Computed values

trigonal AlSCl (P3m1), 2D form, 2 monolayers | LDA (remark: doubtful) | EA 5.9 eV
(100)-oriented tetragonal Cs2SnCl2I2 surface (I4/mmm), t_film = 5.5 Å | r²SCAN | EA 2.2 eV
(11-20)-oriented trigonal RbLiGeF6 surface (P312), t_film = 7.8 Å | GGA-PBEsol | EA 3.7 eV
(100)-oriented tetragonal Fr2HgF2Cl2 surface (I4/mmm), t_film = 7.4 Å | HISS | EA 2.6 eV